DFT results

r2SCAN meta-GGA gives a Zn atom (bonded to 4 O; 3.20 Å from the defect) at an O vacancy holding one H (charge -1; as H on metal; the missing O was bonded to 1 In and 3 Zn; nearest metals Zn at 1.7 Å, In at 2.0 Å, Zn at 2.3 Å, Zn at 3.1 Å and Zn at 3.2 Å) in low-density a-InGaZnO₄ model with ρ = 4.75 g·cm⁻³ (remark: such values missed their lab check; a learned potential made the glass; it may ionize in a larger cell; metals trap two of the electrons, and in HSE06 such forms are almost never as stable as charge +1) a quadrupole coupling C_Q of ⁶⁷Zn of 13.6 MHz and a field-gradient asymmetry η of 0.74.